crystal	space group	functional	result
indium tribromide (InBr3)	R-3, rhombohedral	r2SCAN+rVV10	nearest neighbours (In–Br) 2.69 Å
YZn3N3	P63/mmc, hexagonal	r²SCAN	nearest neighbours (Zn–N) 1.96 Å; nearest neighbours (Y–N) 2.40 Å
D019 WIr3	P63/mmc	r²SCAN	nearest neighbours (Ir–Ir) 2.71 Å; nearest neighbours (W–Ir) 2.72 Å
La4NiO8	Cmmm	r²SCAN	nearest neighbours (Ni–O) 1.82 Å; nearest neighbours (La–O) 2.27 Å
RhOF	Pmmn, orthorhombic	r2SCAN+rVV10	nearest neighbours (Rh–F) 2.02 Å; nearest neighbours (Rh–O) 2.02 Å
V4C3	Cmmm	r²SCAN	nearest neighbours (V–C) 2.00 Å
Ba2Ge2Te5	Pna21, orthorhombic	r2SCAN+rVV10	nearest neighbours (Ge–Ge) 2.47 Å; nearest neighbours (Ge–Te) 2.58 Å; nearest neighbours (Ba–Te) 3.50 Å
Rb3TlO2	Pmmn, orthorhombic	r2SCAN+rVV10	nearest neighbours (Tl–O) 2.20 Å; nearest neighbours (Rb–O) 2.71 Å
yttrium orthoscandate (YScO3)	P63/mmc, hexagonal	r²SCAN	nearest neighbours (Sc–O) 2.06 Å; nearest neighbours (Y–O) 2.29 Å
calcium ferrate(IV) (CaFeO3)	Pnma, orthorhombic	r2SCAN+U	nearest neighbours (Fe–O) 1.92 Å; nearest neighbours (Ca–O) 2.35 Å
Lu(OH)2Br	P21/m, monoclinic	r2SCAN+rVV10	nearest neighbours (O–H) 0.97 Å; nearest neighbours (Lu–O) 2.27 Å; nearest neighbours (H–Br) 2.62 Å
ordered CaI0.5Cl1.5	C2/m, monoclinic	r2SCAN+rVV10	nearest neighbours (Ca–Cl) 2.72 Å; nearest neighbours (Ca–I) 3.10 Å
chromous fluoride (CrF2)	P21/c, monoclinic	r2SCAN+U	nearest neighbours (Cr–F) 1.98 Å
SmBrClF	R3m	r2SCAN+rVV10	nearest neighbours (Sm–F) 2.32 Å; nearest neighbours (Cl–F) 2.89 Å; nearest neighbours (Sm–Br) 3.04 Å
Mg3VO4	P2/c, monoclinic	r2SCAN+U	nearest neighbours (Mg–O) 2.07 Å; nearest neighbours (V–O) 2.15 Å
Cs5Sr	Cmmm	r²SCAN	nearest neighbours (Cs–Cs) 5.11 Å; nearest neighbours (Cs–Sr) 5.15 Å
chromium germanium tritelluride (CrGeTe3)	R-3, rhombohedral	r2SCAN+rVV10	nearest neighbours (Ge–Ge) 2.38 Å; nearest neighbours (Ge–Te) 2.59 Å; nearest neighbours (Cr–Te) 2.78 Å
Hf6CN2	P-31m, trigonal	r²SCAN	nearest neighbours (Hf–N) 2.26 Å; nearest neighbours (Hf–C) 2.27 Å
Ir2S2BrCl	Pmm2	r2SCAN+rVV10	nearest neighbours (Ir–S) 2.33 Å; nearest neighbours (Ir–Cl) 2.43 Å; nearest neighbours (Ir–Br) 2.54 Å
Sn4As3	R-3m	r2SCAN+rVV10	nearest neighbours (Sn–As) 2.76 Å
Sb3TeI4Cl3	P3m1, trigonal	r2SCAN+rVV10	nearest neighbours (Sb–Cl) 2.70 Å; nearest neighbours (Sb–Te) 2.96 Å; nearest neighbours (Sb–I) 3.02 Å
Sb2P4O13	C2/c	r2SCAN+rVV10	nearest neighbours (P–O) 1.47 Å; nearest neighbours (Sb–O) 2.04 Å
TiNb5C5	C2/m, monoclinic	r²SCAN	nearest neighbours (Nb–C) 2.14 Å; nearest neighbours (Ti–C) 2.18 Å
NaAg2	Fd-3m, cubic	r²SCAN	nearest neighbours (Ag–Ag) 2.80 Å; nearest neighbours (Na–Ag) 3.28 Å
YVS4	P-1, triclinic	r2SCAN+rVV10	nearest neighbours (V–S) 2.10 Å; nearest neighbours (Y–S) 2.72 Å
HgUO2(TeO3)2	C2/m, monoclinic	r2SCAN+rVV10	nearest neighbours (U–O) 1.80 Å; nearest neighbours (Te–O) 1.88 Å; nearest neighbours (Hg–O) 2.06 Å
Bi3InSe6	R3m	r2SCAN+rVV10	nearest neighbours (In–Se) 2.69 Å; nearest neighbours (Bi–Se) 2.84 Å
TlUTe2Br	P21/m, monoclinic	r2SCAN+rVV10	nearest neighbours (U–Br) 2.72 Å; nearest neighbours (U–Te) 3.03 Å; nearest neighbours (Tl–Te) 3.36 Å
barium tellurate (BaTeO4)	P21/c, monoclinic	r²SCAN	nearest neighbours (Te–O) 1.85 Å; nearest neighbours (Ba–O) 2.62 Å
Ba2Ca(BO3)2	C2/m, monoclinic	r²SCAN	nearest neighbours (B–O) 1.38 Å; nearest neighbours (Ca–O) 2.31 Å; nearest neighbours (Ba–O) 2.77 Å
PbBi2Po4	R-3m, rhombohedral	r2SCAN+rVV10	nearest neighbours (Bi–Po) 3.16 Å; nearest neighbours (Pb–Po) 3.29 Å
Ti3TaO8	P2, monoclinic	r²SCAN	nearest neighbours (Ti–O) 1.86 Å; nearest neighbours (Ta–O) 1.92 Å